Calculated properties

* In3 Rh2(0001) [P-3m1, no. 164], 21.9 Å film: HSE work function Φ 4.21 eV
* Au8InSn2 [C2/m], (100) surface, 22.1 Å film: HSE work function Φ 4.53 eV
* Al1 N2 Ti1(11-20) [R-3m, no. 166], 4.3 Å film: GGA-PBEsol work function Φ 3.73 eV
* In3 Se4 [R-3m, no. 166], atomically thin sheet, 2 layers: PBEsol+D3(BJ) (remark: doubtful) work function Φ 5.06 eV
* TiRuAgAl [I-4m2], (100) surface, 3.7 Å film: AM05 work function Φ 3.40 eV
* Pt4 W1(110) [I4/m, no. 87], 13.2 Å film: HSE work function Φ 5.00 eV
* Ir1 Nb1, (001)-oriented film, about 10 Å thick: HSE work function Φ 4.05 eV
* TiSiSb [P4/nmm], (100) surface, 9.0 Å film: vdW-DF-cx work function Φ 4.14 eV